DFT results

With r2SCAN, we obtain for an In atom (bonded to 6 O; 2.85 Å from the defect) at interstitial H (charge -1; as a hydroxyl; nearest metals Ga at 2.4 Å, In at 2.7 Å, In at 2.7 Å, In at 2.9 Å and In at 3.1 Å) in amorphous indium gallium zinc oxide with an atomic ratio of In:Ga:Zn = 4:1:1 (remark: not checked against measurements; a learned potential made the glass; metals trap two of the electrons, and in HSE06 such forms are almost never as stable as charge +1; includes a lasting rearrangement of the glass; without the cell's charged background, about 0.2 eV higher per unit of positive charge; with the core hole its sign may differ) an initial-state chemical shift of the In 1s binding energy from its mean in the defect-free film of 0.29 eV and an initial-state In 1s core-level shift (CLS) from the same atom's binding energy in the pristine structure of 0.04 eV. Calculations on an In atom (bonded to 6 O; 3.59 Å from the defect) at an O vacancy holding two H (charge 0; as two H on metals; the missing O was bonded to 2 Ga; nearest metals Ga at 1.7 Å, Ga at 1.9 Å, Ga at 2.6 Å, In at 3.4 Å and In at 3.5 Å) in amorphous In-Ga oxide (In:Ga = 1:2) with r2SCAN (remark: not checked against measurements; a learned potential made the glass; includes a lasting rearrangement of the glass; with the core hole its sign may differ) yield an initial-state chemical shift of the In 1s binding energy from its mean in the defect-free film of -0.39 eV and an initial-state In 1s core-level shift (CLS) from the same atom's binding energy in the pristine structure of 0.20 eV. Calculations on an In atom (with a share of the trapped electrons; neighbours O at 2.08, 2.09 and 2.24 Å; nearest metal In at 2.92 Å; 1.36 Å from the defect) at an O vacancy (charge 0; the missing O was bonded to 4 In; nearest metals In at 1.4 Å, In at 2.1 Å, In at 2.2 Å, In at 2.5 Å and In at 3.8 Å) in amorphous indium gallium zinc oxide with an atomic ratio of In:Ga:Zn = 10:1:1 with r2SCAN (remark: not checked against measurements; a learned potential made the glass; it may ionize in a larger cell; with the core hole its sign may differ) yield an initial-state chemical shift of the In 1s binding energy from its mean in the defect-free film of 0.37 eV and an initial-state In 1s core-level shift (CLS) from the same atom's binding energy in the pristine structure of 0.42 eV. With r2SCAN, we obtain for an In atom (with a share of the trapped electrons; neighbours O at 2.15, 2.17, 2.18, 2.22 and 2.29 Å; nearest metal In at 2.94 Å; 1.89 Å from the defect) at an O vacancy with one H 2.5 Å away (charge -1; as H on metal; the missing O was bonded to 2 In and 2 Zn; the metals nearest to the vacant site are In at 1.6 Å, In at 1.9 Å, In at 2.5 Å, Zn at 2.5 Å and Zn at 2.8 Å) in amorphous indium gallium zinc oxide with an atomic ratio of In:Ga:Zn = 5:1:6 (remark: not checked against measurements; a learned potential made the glass; it may ionize in a larger cell; metals trap two of the electrons, and in HSE06 such forms are almost never as stable as charge +1; includes a lasting rearrangement of the glass; without the cell's charged background, about 0.2 eV higher per unit of positive charge; with the core hole its sign may differ) an initial-state chemical shift of the In 1s binding energy from its mean in the defect-free film of -0.04 eV and an initial-state In 1s core-level shift (CLS) from the same atom's binding energy in the pristine structure of 0.45 eV. With r2SCAN, we obtain for an In atom (bonded to 6 O; 3.82 Å from the defect) at an O vacancy (charge 0; the missing O was bonded to 1 In, 1 Ga and 2 Zn; nearest metals Zn at 1.7 Å, In at 1.7 Å, Zn at 1.8 Å, Ga at 2.4 Å and Ga at 3.6 Å) in amorphous In-Ga-Zn oxide (In:Ga:Zn = 1:4:1) (remark: not checked against measurements; a learned potential made the glass; with the core hole its sign may differ) an initial-state chemical shift of the In 1s binding energy from its mean in the defect-free film of 0.24 eV and an initial-state In 1s core-level shift (CLS) from the same atom's binding energy in the pristine structure of -0.06 eV. Calculations on an In atom (with a share of the trapped electrons; neighbours O at 2.13, 2.14 and 2.15 Å; nearest metal Zn at 2.50 Å; 3.14 Å from the defect) at interstitial H (charge -1; as a hydroxyl; nearest metals Zn at 2.5 Å, Zn at 2.6 Å, Zn at 2.6 Å, Zn at 2.7 Å and In at 2.7 Å) in amorphous In-Zn-O with In:Zn = 1:5 with r2SCAN (remark: not checked against measurements; a learned potential made the glass; it may ionize in a larger cell; metals trap two of the electrons, and in HSE06 such forms are almost never as stable as charge +1; includes a lasting rearrangement of the glass; without the cell's charged background, about 0.2 eV higher per unit of positive charge; with the core hole its sign may differ) yield an initial-state chemical shift of the In 1s binding energy from its mean in the defect-free film of 0.17 eV and an initial-state In 1s core-level shift (CLS) from the same atom's binding energy in the pristine structure of -0.14 eV. With r2SCAN, we obtain for an In atom (bonded to 6 O; 3.78 Å from the defect) at interstitial H (charge -1; as H on metal; nearest metals In at 1.8 Å, In at 1.9 Å, In at 2.9 Å, In at 3.0 Å and Ga at 3.7 Å) in amorphous In-Ga-O with In:Ga = 2:1 (remark: not checked against measurements; a learned potential made the glass; usually not the lowest form at this charge; without the cell's charged background, about 0.2 eV higher per unit of positive charge; with the core hole its sign may differ) an initial-state chemical shift of the In 1s binding energy from its mean in the defect-free film of -0.35 eV and an initial-state In 1s core-level shift (CLS) from the same atom's binding energy in the pristine structure of -0.07 eV. Calculations on an In atom (bonded to 5 O; 3.85 Å from the defect) at an O vacancy holding one H (charge -1; as H on metal; the missing O was bonded to 1 Ga and 2 Zn; nearest metals Zn at 1.4 Å, Ga at 1.8 Å, Zn at 2.0 Å, Zn at 3.4 Å and In at 3.6 Å) in amorphous indium gallium zinc oxide with an atomic ratio of In:Ga:Zn = 1:1:4 with r2SCAN (remark: not checked against measurements; a learned potential made the glass; it may ionize in a larger cell; metals trap two of the electrons, and in HSE06 such forms are almost never as stable as charge +1; without the cell's charged background, about 0.2 eV higher per unit of positive charge; with the core hole its sign may differ) yield an initial-state chemical shift of the In 1s binding energy from its mean in the defect-free film of 0.09 eV and an initial-state In 1s core-level shift (CLS) from the same atom's binding energy in the pristine structure of -0.04 eV. With r2SCAN, we obtain for an In atom (neighbours O at 2.14, 2.17, 2.18, 2.25 and 2.28 Å; H at 1.85 Å; nearest metal In at 3.21 Å; 1.85 Å from the defect) at interstitial H (charge -1; as H on metal; nearest metals In at 1.9 Å, In at 2.8 Å, In at 2.8 Å, In at 3.1 Å and In at 3.5 Å) in amorphous In2O3 (remark: not checked against measurements; a learned potential made the glass; usually not the lowest form at this charge; without the cell's charged background, about 0.2 eV higher per unit of positive charge; with the core hole its sign may differ) an initial-state chemical shift of the In 1s binding energy from its mean in the defect-free film of -0.18 eV and an initial-state In 1s core-level shift (CLS) from the same atom's binding energy in the pristine structure of -0.42 eV. With r2SCAN, we obtain for an In atom (bonded to 6 O; 2.67 Å from the defect) at interstitial H (charge -1; as a hydroxyl; nearest metals Ga at 2.2 Å, Ga at 2.4 Å, In at 2.7 Å, In at 3.0 Å and Ga at 3.2 Å) in amorphous In-Ga-O with In:Ga = 1:5 (remark: not checked against measurements; a learned potential made the glass; metals trap two of the electrons, and in HSE06 such forms are almost never as stable as charge +1; includes a lasting rearrangement of the glass; without the cell's charged background, about 0.2 eV higher per unit of positive charge; with the core hole its sign may differ) an initial-state chemical shift of the In 1s binding energy from its mean in the defect-free film of -0.58 eV and an initial-state In 1s core-level shift (CLS) from the same atom's binding energy in the pristine structure of -0.63 eV. With r2SCAN, we obtain for an In atom (bonded to 6 O; 3.99 Å from the defect) at an O vacancy holding one H (charge +1; as H on metal; the missing O was bonded to 4 Zn; nearest metals Zn at 1.8 Å, Zn at 1.8 Å, Zn at 2.0 Å, Zn at 2.4 Å and Zn at 3.1 Å) in amorphous In-Zn oxide (In:Zn = 1:2) (remark: not checked against measurements; a learned potential made the glass; without the cell's charged background, about 0.2 eV higher per unit of positive charge; with the core hole its sign may differ) an initial-state chemical shift of the In 1s binding energy from its mean in the defect-free film of 0.32 eV and an initial-state In 1s core-level shift (CLS) from the same atom's binding energy in the pristine structure of 0.06 eV. Calculations on an In atom (bonded to 6 O; 2.61 Å from the defect) at two interstitial H from a split H2 (charge 0; as one H on metal and a hydroxyl; the metals nearest to either H are In at 1.7 Å, Zn at 2.5 Å, Ga at 2.6 Å, In at 2.6 Å and Ga at 3.0 Å) in amorphous indium gallium zinc oxide with an atomic ratio of In:Ga:Zn = 2:1:1 with r2SCAN (remark: not checked against measurements; a learned potential made the glass; the structure isn't a minimum in HSE06; with the core hole its sign may differ) yield an initial-state chemical shift of the In 1s binding energy from its mean in the defect-free film of 0.06 eV and an initial-state In 1s core-level shift (CLS) from the same atom's binding energy in the pristine structure of 0.24 eV. With r2SCAN, we obtain for an In atom (bonded to 5 O; 3.98 Å from the defect) at an O vacancy (charge 0; the missing O was bonded to 3 In and 1 Ga; nearest metals In at 1.7 Å, In at 2.3 Å, Ga at 2.5 Å, Ga at 2.8 Å and In at 2.8 Å) in amorphous indium gallium zinc oxide with an atomic ratio of In:Ga:Zn = 2:3:1 (remark: not checked against measurements; a learned potential made the glass; with the core hole its sign may differ) an initial-state chemical shift of the In 1s binding energy from its mean in the defect-free film of 0.14 eV and an initial-state In 1s core-level shift (CLS) from the same atom's binding energy in the pristine structure of -0.10 eV. Calculations on an In atom (neighbours O at 2.02, 2.08, 2.16 and 2.18 Å; H at 1.85 Å; nearest metal In at 3.17 Å; 1.85 Å from the defect) at an O vacancy with one H 3.1 Å away (charge -1; as H on metal; the missing O was bonded to 3 In; the metals nearest to the vacant site are In at 1.5 Å, In at 2.1 Å, In at 2.4 Å, Zn at 2.4 Å and In at 3.6 Å) in amorphous In-Zn oxide (In:Zn = 2:1) with r2SCAN (remark: not checked against measurements; a learned potential made the glass; it may ionize in a larger cell; metals trap two of the electrons, and in HSE06 such forms are almost never as stable as charge +1; includes a lasting rearrangement of the glass; without the cell's charged background, about 0.2 eV higher per unit of positive charge; with the core hole its sign may differ) yield an initial-state chemical shift of the In 1s binding energy from its mean in the defect-free film of 0.01 eV and an initial-state In 1s core-level shift (CLS) from the same atom's binding energy in the pristine structure of 0.15 eV. Calculations on an In atom (bonded to 6 O; 3.86 Å from the defect) at an O vacancy (charge 0; the missing O was bonded to 1 In and 2 Zn; nearest metals Zn at 1.6 Å, In at 1.6 Å, Zn at 1.9 Å, Ga at 3.4 Å and Ga at 3.6 Å) in amorphous indium gallium zinc oxide with an atomic ratio of In:Ga:Zn = 1:2:1 with r2SCAN (remark: not checked against measurements; a learned potential made the glass; with the core hole its sign may differ) yield an initial-state chemical shift of the In 1s binding energy from its mean in the defect-free film of -0.47 eV and an initial-state In 1s core-level shift (CLS) from the same atom's binding energy in the pristine structure of -0.04 eV. Calculations on an In atom (bonded to 4 O; to 5 O without the defect; 2.52 Å from the defect) at an O vacancy with one H 2.8 Å away (charge -1; as H on metal; the missing O was bonded to 3 In; the metals nearest to the vacant site are In at 1.9 Å, In at 2.0 Å, In at 2.5 Å, In at 3.1 Å and In at 3.2 Å) in amorphous In-Ga-Zn oxide (In:Ga:Zn = 4:2:3) with r2SCAN (remark: not checked against measurements; a learned potential made the glass; metals trap two of the electrons, and in HSE06 such forms are almost never as stable as charge +1; without the cell's charged background, about 0.2 eV higher per unit of positive charge; with the core hole its sign may differ) yield an initial-state chemical shift of the In 1s binding energy from its mean in the defect-free film of 0.27 eV and an initial-state In 1s core-level shift (CLS) from the same atom's binding energy in the pristine structure of 0.39 eV.